Simulation summary

rev-vdW-DF2 run on bare Ta(110), ordered monolayer of the alkyne C14H26 (R-C≡CH → RCC* + ½ H2, R = dodecyl) (remark: this kind of calculation missed its lab check) finished: surface density that minimises the energy per adsorbed molecule (3.72, 4.35 and 5.21 compared) = 3.72 molecules/nm²
optB88-vdW on rev-vdW-DF2 geometries run on Rh(111) (clean surface), ordered monolayer of the amine C6H7N (R-NH2 → RNH2*, R = phenyl) (remark: this kind of calculation missed its lab check; at one density or more, not every molecule is bonded to the surface) finished: surface density that minimises the energy per adsorbed molecule (3.22, 4.02 and 4.6 compared) = 3.22 molecules/nm²